RPBE gives the (100) surface of PdP2 (C2/c) a C adsorption energy (RPBE) of 2.96 eV, a RPBE-calculated adsorption energy E_ads for CH3 of -0.20 eV and an energy of adsorption of C minus that of CH3 using the Hammer–Hansen–Nørskov revised PBE (RPBE) functional of 3.16 eV.
RPBE gives the (111) face of AcRu2C2 (Fddd, #70) a C adsorption energy (RPBE) of 1.88 eV, an O adsorption energy (RPBE) of -0.59 eV and a RPBE adsorption energy difference E_ads(C) − E_ads(O) of 2.47 eV.
RPBE predicts that the (001) face of Re10Ga11Si9 (P4, #75) has a C adsorption energy (RPBE) of 2.55 eV, an O adsorption energy (RPBE) of 0.41 eV and a RPBE adsorption energy difference E_ads(C) − E_ads(O) of 2.14 eV.
RPBE gives the (001) surface of ReGaSi (P4/nmm) a C adsorption energy (RPBE) of 2.66 eV, an O adsorption energy (RPBE) of 0.47 eV and a RPBE adsorption energy difference E_ads(C) − E_ads(O) of 2.18 eV.